Computed values

With r²SCAN, we obtain for Y₃InO (yttrium indium oxide) (C2/c) an Y 4d partial density of states at the Fermi level per eV per Y atom of 0.51, an In 5s partial density of states at the Fermi level per eV per In atom of 0.013, an In 5p partial density of states at the Fermi level per eV per In atom of 0.24 and an O 2p partial density of states at the Fermi level per eV per O atom of 0.038.
Calculations on Sc4AgGa3 (P4/mmm) with r²SCAN yield a Sc 3d partial density of states at the Fermi level per eV per Sc atom of 0.94, an Ag 4d partial density of states at the Fermi level per eV per Ag atom of 0.089, a Ga 4s partial density of states at the Fermi level per eV per Ga atom of 0.014 and a Ga 4p partial density of states at the Fermi level per eV per Ga atom of 0.15.